First-principles data

Co2Si (space group Fm-3m) was studied in DFT (r2SCAN), where its N(E) within ~0.2 eV of E_F equals 1.248 states/eV per atom, its mean Fermi velocity ⟨v_F⟩ equals 3.174 10⁵ m/s, its DOS spin polarization near E_F equals -55.15 % and its maximum local spin moment equals 0.424 μB.

Within DFT (r2SCAN), Cr2IrAu5 (space group I4/mmm) is found to have a N(E) within ~0.2 eV of E_F of 0.533 states/eV per atom, a DOS spin polarization near E_F of 67.89 % and a maximum local spin moment of 3.829 μB.

Within DFT (PBEsol), PdNi2AgSn2 (space group Cmmm) (+1.6% biaxial strain parallel to (100)) is found to have a N(E) within ~0.2 eV of E_F of 0.511 states/eV per atom, a strain energy of 4.220 meV atom⁻¹ and an average in-plane stress (σ_xx + σ_yy)/2 (tensile > 0) of 2.464 GPa.

Within WC, TaMoInC (space group P-3m1) is found to have a N(E) within ~0.2 eV of E_F of 0.534 states/eV per atom.

Within WC, Sb4GaNAs4 (space group I-4) is found to have a N(E) within ~0.2 eV of E_F of 0.159 states/eV per atom.

β-LiAl (space group Fd-3m) (+0.75% biaxial strain in the (110) plane) was studied in rev-vdW-DF2, where its N(E) within ~0.2 eV of E_F equals 0.185 states/eV per atom, its mean Fermi velocity ⟨v_F⟩ equals 5.453 10⁵ m/s, its strain energy equals 0.644 meV atom⁻¹ and its average in-plane stress (σ_xx + σ_yy)/2 (tensile > 0) equals 0.859 GPa.

Ir5Ni (space group P4/mmm) was studied in vdW-DF, where its N(E) within ~0.2 eV of E_F equals 1.196 states/eV per atom.

Hf5Pt3 (space group P-4m2) was studied in DFT (PBEsol), where its N(E) within ~0.2 eV of E_F equals 0.704 states/eV per atom, its modulus of rigidity (Hill average) equals 71.75 GPa, its Hill Young's modulus E_H equals 189.2 GPa, its C11 equals 291.8 GPa, its C12 equals 103.0 GPa and its C13 equals 104.2 GPa.